DFT (r2SCAN) gives TiTa2V2B6 (space group Cmmm) an interband ε$_2$ at 3 eV of 16 and an interband ε$_2$ at 5 eV of 11.

DFT (r2SCAN) gives Ag$_6$GeMg (space group No. 123) a CIE L* of 91, an a* of -3, a CIELAB b* (+ yellow, − blue) of 16 and a CIELAB chroma C* of 17.

r2SCAN shifted to the HSE06 gap gives BiCo$_2$InNb$_2$ (space group No. 122) a static refractive index n(0) of 4.79, a high-frequency relative permittivity of 23.0, a refractive index at 589 nm of 7.97, a Δn (long-wavelength limit) of 0.019, a birefringence Δn at 589 nm of 0.193 and a direct absorption onset at α = 1 μm⁻¹ of 1.35 eV.

r2SCAN+U predicts that AgFeGe$_2$O$_6$ (space group No. 15) has a slope of E$_g$ versus pressure of 0.6 meV/GPa, a theoretical band gap volume deformation potential of -0.06 eV, a theoretical direct band gap deformation potential ∂E$_g$,dir/∂ln V of 0.17 eV, a log-log slope of magnetic moment versus volume of 0.06 and a hydrostatic bulk modulus of 110 GPa.